{"formula": "Cs₂NpI₂Br₄", "sg": "I4/mmm, No. 139", "xc": "r2SCAN+U", "mean Bader basin volume V_Bader of Cs [Å3]": 42.1, "mean Bader basin volume V_Bader of Np [Å3]": 19.9, "mean Bader basin volume V_Bader of I [Å3]": 52.1, "mean Bader basin volume V_Bader of Br [Å3]": 42.7}
{"formula": "CaLa₂FeO₆", "sg": "C2/m, No. 12", "xc": "r2SCAN+U", "mean Bader basin volume V_Bader of Ca [Å3]": 10.6, "mean Bader basin volume V_Bader of La [Å3]": 18.7, "mean Bader basin volume V_Bader of Fe [Å3]": 6.9, "mean Bader basin volume V_Bader of O [Å3]": 13.2}
{"formula": "Y₂TiNi₄Ge₃", "sg": "P4̄m2, No. 115", "xc": "r2SCAN meta-GGA", "mean Bader basin volume V_Bader of Y [Å3]": 15.0, "mean Bader basin volume V_Bader of Ti [Å3]": 11.4, "mean Bader basin volume V_Bader of Ni [Å3]": 15.7, "mean Bader basin volume V_Bader of Ge [Å3]": 18.6}
{"formula": "Zn₂MnSbO₆", "sg": "P2₁/m, No. 11", "xc": "r2SCAN+U", "mean Bader basin volume V_Bader of Zn [Å3]": 9.3, "mean Bader basin volume V_Bader of Mn [Å3]": 7.9, "mean Bader basin volume V_Bader of Sb [Å3]": 8.9, "mean Bader basin volume V_Bader of O [Å3]": 11.5}
{"formula": "iron mercury thiocyanate", "sg": "I4̄, No. 82", "xc": "r2SCAN meta-GGA", "mean Bader basin volume V_Bader of Hg [Å3]": 23.9, "mean Bader basin volume V_Bader of Fe [Å3]": 11.9, "mean Bader basin volume V_Bader of C [Å3]": 11.6, "mean Bader basin volume V_Bader of N [Å3]": 20.4, "mean Bader basin volume V_Bader of S [Å3]": 29.3}
{"formula": "SbICl₆", "sg": "P1̄, No. 2", "xc": "r2SCAN+rVV10", "mean Bader basin volume V_Bader of Sb [Å3]": 12.6, "mean Bader basin volume V_Bader of I [Å3]": 40.2, "mean Bader basin volume V_Bader of Cl [Å3]": 30.5}
{"formula": "Sc₄MgO", "sg": "C2/c, No. 15", "xc": "r2SCAN meta-GGA", "mean Bader basin volume V_Bader of Sc [Å3]": 19.9, "mean Bader basin volume V_Bader of Mg [Å3]": 27.4, "mean Bader basin volume V_Bader of O [Å3]": 12.4}
{"formula": "La2CuAgAs2O2", "sg": "P-4m2", "xc": "r2SCAN meta-GGA", "mean Bader basin volume V_Bader of La [Å3]": 19.8, "mean Bader basin volume V_Bader of Cu [Å3]": 14.5, "mean Bader basin volume V_Bader of Ag [Å3]": 18.9, "mean Bader basin volume V_Bader of As [Å3]": 25.7, "mean Bader basin volume V_Bader of O [Å3]": 13.4}
{"formula": "ordered GeTe₀.₇₅S₀.₂₅", "sg": "P2/c, No. 13", "xc": "r2SCAN+rVV10", "mean Bader basin volume V_Bader of Ge [Å3]": 20.2, "mean Bader basin volume V_Bader of Te [Å3]": 33.0, "mean Bader basin volume V_Bader of S [Å3]": 26.0}
{"formula": "Rh₂O₂F₃", "sg": "C2/c, No. 15", "xc": "r2SCAN meta-GGA", "mean Bader basin volume V_Bader of Rh [Å3]": 11.2, "mean Bader basin volume V_Bader of O [Å3]": 10.1, "mean Bader basin volume V_Bader of F [Å3]": 11.4}
{"formula": "PtCu₃Au₄", "sg": "C2/m, No. 12", "xc": "r2SCAN meta-GGA", "mean Bader basin volume V_Bader of Pt [Å3]": 17.9, "mean Bader basin volume V_Bader of Cu [Å3]": 11.7, "mean Bader basin volume V_Bader of Au [Å3]": 17.2}
{"formula": "ordered CuSn₀.₅Si₀.₅As₂", "sg": "I4̄, No. 82", "xc": "r2SCAN meta-GGA", "mean Bader basin volume V_Bader of Cu [Å3]": 15.6, "mean Bader basin volume V_Bader of Sn [Å3]": 24.4, "mean Bader basin volume V_Bader of Si [Å3]": 14.7, "mean Bader basin volume V_Bader of As [Å3]": 26.4}
{"formula": "MoPd₁₂Au₃", "sg": "P4/mmm, No. 123", "xc": "r2SCAN meta-GGA", "mean Bader basin volume V_Bader of Mo [Å3]": 13.2, "mean Bader basin volume V_Bader of Pd [Å3]": 15.1, "mean Bader basin volume V_Bader of Au [Å3]": 17.3}
{"formula": "Rb₃Pb₂PuS₆", "sg": "C2/m, No. 12", "xc": "r2SCAN+rVV10", "mean Bader basin volume V_Bader of Rb [Å3]": 28.0, "mean Bader basin volume V_Bader of Pb [Å3]": 25.1, "mean Bader basin volume V_Bader of Pu [Å3]": 18.3, "mean Bader basin volume V_Bader of S [Å3]": 32.1}
{"formula": "K₂Cu₃As₄O₁₂", "sg": "C2/m, No. 12", "xc": "r2SCAN+U", "mean Bader basin volume V_Bader of K [Å3]": 19.2, "mean Bader basin volume V_Bader of Cu [Å3]": 10.3, "mean Bader basin volume V_Bader of As [Å3]": 12.0, "mean Bader basin volume V_Bader of O [Å3]": 14.6}
{"formula": "BaPd₂As₂", "sg": "P4/nmm, No. 129", "xc": "r2SCAN meta-GGA", "mean Bader basin volume V_Bader of Ba [Å3]": 24.3, "mean Bader basin volume V_Bader of Pd [Å3]": 19.7, "mean Bader basin volume V_Bader of As [Å3]": 21.0}